DFT results

With DFT-HSE06, we obtain for a freestanding sheet of PdN2O6 (space group P21/c, no. 14) (1-layer) a calculated smallest direct gap of 3.653 eV and a hole mass (harmonic mean over directions) of 2.760 m_e.

Calculations on a neutral yttrium-on-thallium antisite (Y_Tl) in AuCu3-type YTl3 (supercell of 32 atoms, under thallium-rich conditions) with vdW-DF3-opt1 (remark: doubtful: it includes the strain energy of another functional's geometry) yield a defect formation energy of 0.89 eV.

With HSEsol+SOC, we obtain for the (110) face of RuPdAs (space group F-43m, no. 216) (10.1 Å slab) (remark: doubtful: it includes the strain energy of another functional's geometry) a surface energy of 1.67 J/m2.

With DFT-HSE06, we obtain for S substituting for Cl (site 2 of 2) in RbCl (space group R3m) (1 in 14) a lattice constant a of 4.633 Å, a lattice constant c of 24.00 Å, a mean distance from the doped site to its 6 nearest neighbours of 3.381 Å and a change in volume per atom of 0.769 %.

Calculations on the (001) surface of monoclinic NaSbS2 (space group C2/c) (14.2 Å film) with DFT-HSE06 yield an electron affinity of 3.67 eV.

Calculations on lithium incorporated on the magnesium sublattice (Li_Mg) in SrMg4Y3 (space group P4/mmm, no. 123) (site fraction 1/16) with DFT-r2SCAN yield a density of states within about 0.4 eV of the Fermi level of 0.939 states/eV per atom.

With DFT-r2SCAN, we obtain for P substituting for Te in Ba5Bi2OTe (space group P4/mmm) (1 in 4) a lattice constant a of 5.210 Å, a lattice constant c of 13.03 Å, a mean distance from the doped site to its 6 nearest neighbours of 3.352 Å and a change in volume per atom of -0.832 %.

With SOGGA, we obtain for a slab cut parallel to the (100) plane of LaAu2ZnAl (~8 Å thick) a density of states within about 0.2 eV of the Fermi level of 0.702 states/eV per atom.

Calculations on the (001) face of SrTcO3 (space group C2/m, no. 12) (12.3 Å slab) with HISS (remark: doubtful: it includes the strain energy of another functional's geometry) yield a surface energy of 1.09 J/m2.

With rev-vdW-DF2, we obtain for Mo substituting for Ti in D022 TiAl3 (space group I4/mmm) (1 in 9) (remark: doubtful: it includes the strain energy of another functional's geometry) a substitution energy of 0.23 eV.

Calculations on a neutral He interstitial in Ti6NbBi (space group Amm2) (32-atom cell, from the pure elements) with DFT-PBEsol yield a defect formation energy of 2.35 eV.

Calculations on copper incorporated on the platinum sublattice (Cu_Pt) (14-fold site) in Fe3Co3Pt2Ni2 (space group Pm, no. 6) (site fraction 1/6) with DFT-r2SCAN yield a density of states within about 0.4 eV of the Fermi level of 0.651 states/eV per atom, a spin polarisation near the Fermi level of -60.52 %, a net spin moment of the cell of 49.05 μB and a largest spin moment on one atom of 3.007 μB.

With DFT-PBEsol, we obtain for a neutral oxygen self-interstitial (O_i) in Sr3GeO (space group Imma, no. 74) (relative to the pure elements, supercell of 30 atoms) a defect formation energy of -3.88 eV.

Calculations on a neutral palladium vacancy (V_Pd) in IrPdSi (space group F-43m, no. 216) (relative to the pure elements, supercell of 48 atoms) with DFT-HSE06 (remark: doubtful: it includes the strain energy of another functional's geometry) yield a defect formation energy of 2.45 eV.

With TM, we obtain for the (100) face of Mg2YAu2 (space group I4/mmm, no. 139) (8.1 Å slab) (remark: doubtful: it includes the strain energy of another functional's geometry) a surface energy of 1.17 J/m2.

With DFT (LDA), we obtain for P2S5 (phosphorus pentasulfide) (space group C2/c, no. 15) a calculated widest gap near the Fermi level of 1.396 eV and a calculated gap between filled and empty levels of 1.396 eV.

Calculations on Ta2Nb2CN3 (space group P-3m1) with r2SCAN+SOC yield a density of states within about 0.4 eV of the Fermi level of 0.360 states/eV per atom.

Calculations on a freestanding sheet of CaSn2S5 (space group Pmmn, no. 59) (2L) with HISS yield a mean electron mass of 0.29 m_e.

With DFT-PBEsol, we obtain for Sr2PdNi3As4 (space group P-4m2, no. 115) a density of states within about 0.4 eV of the Fermi level of 0.589 states/eV per atom, a shear modulus (Hill average) of 46.22 GPa, a Young's modulus (Hill average) of 121.0 GPa, an elastic constant C11 of 159.1 GPa, an elastic constant C12 of 69.43 GPa and an elastic constant C13 of 81.30 GPa.

With HISS, we obtain for the (100) face of Sr2CdSb2 (space group Cmc21, no. 36) (7.1 Å slab) a calculated smallest direct gap of 1.001 eV.

Calculations on La substituting for Zr (6-fold site) in Zr3AlC2 MAX phase (space group P63/mmc) (1 in 24) with DFT-HSE06 yield a substitution energy of 4.28 eV.

With WC, we obtain for the (11-20) surface of Ba2Pt6AlP (space group R-3m) (6.5 Å film) a density of states within about 0.2 eV of the Fermi level of 0.644 states/eV per atom.

With DFT-r2SCAN, we obtain for molybdenum incorporated on the indium sublattice (Mo_In) in chalcopyrite silver indium selenide (space group I-42d, no. 122) (site fraction 1/8) a lattice constant a of 6.122 Å, a lattice constant c of 11.87 Å, a mean distance from the doped site to its 4 nearest neighbours of 2.441 Å and a change in volume per atom of -0.936 %.

Calculations on a neutral magnesium vacancy (V_Mg) in ordered Mg0.5Zn0.5Sc (space group P4/mmm, no. 123) (32-atom host supercell) with DFT-r2SCAN yield a mean outward shift of the defect site's first shell of neighbours of -0.005 Å and a largest shift of a host atom of 0.118 Å.

With DFT-r2SCAN, we obtain for titanium incorporated on the indium sublattice (Ti_In) in zinc-blende indium phosphide (space group F-43m, no. 216) (site fraction 1/16) a lattice constant a of 5.892 Å, a mean distance from the doped site to its 4 nearest neighbours of 2.449 Å and a change in volume per atom of -0.753 %.

Calculations on TbNbO4 (space group C2/c) with DFT-HSE06 yield a net moment of 1.00 μB/atom.

Calculations on Mg5HfAg4 (space group P4/mmm, no. 123) with MS-PBEl yield a density of states within about 0.2 eV of the Fermi level of 0.462 states/eV per atom.

With DFT-HSE06, we obtain for copper incorporated on the calcium sublattice (Cu_Ca) in orthorhombic calcium titanate (space group Pnma, no. 62) (site fraction 1/8) (remark: doubtful: it includes the strain energy of another functional's geometry) a substitution energy of 6.23 eV.

With DFT-r2SCAN, we obtain for the (10-10) surface of GaAl2C (space group P63/mmc) (7.9 Å film) (remark: doubtful) a work function of 4.22 eV.

Calculations on the (110) surface of Nb2FePd (space group P4/mmm) (4.0 Å film) with HISS yield a density of states within about 0.2 eV of the Fermi level of 0.660 states/eV per atom.

Calculations on a neutral chromium vacancy (V_Cr) (site 3 of 3) in CsCr5S8 (space group C2/m, no. 12) (28-atom host supercell) with vdW-DF-cx (remark: not the ground state) yield a net spin moment of the cell of 24 μB and a largest spin moment on one atom of 2.961 μB.

With DFT-r2SCAN, we obtain for FeCoNi3 (space group I4mm, no. 107) a calculated band gap of 0.00 eV.